Computed values

r2SCAN+rVV10 on r2SCAN geometries gives decohesion between adjacent (100) planes in cubic CdSe (space group F-43m) (cut between atomic planes 1.53 Å apart, with Se outermost on one side and Cd on the other) (remark: not checked against measurements) a peak traction (in rigid separation, estimated at r2SCAN's peak opening) of 16.6 GPa.
DFT (r2SCAN) gives decohesion between adjacent (101) planes in tetragonal BaTiO3 (space group P4mm) (tetragonal perovskite structure, cut between atomic planes 0.05 Å apart, with O outermost on both sides) (remark: not checked against measurements; in r2SCAN the structure is unstable, or nearly so, even before it's strained) a peak traction (in rigid separation) of 23.9 GPa and an opening at the peak traction of 0.6 Å.
PBEsol on rescaled r2SCAN geometries gives decohesion between adjacent (111) planes in cubic AlSb (space group F-43m) (cut between atomic planes 2.67 Å apart, with Al outermost on one side and Sb on the other) (remark: not checked against measurements) a peak traction (in rigid separation, estimated at r2SCAN's peak opening) of 12.6 GPa.